Simulation summary

Q: What does r²SCAN give for IrAsSe (space group P213, cubic)?
A: The net moment is 0.00 μB per atom.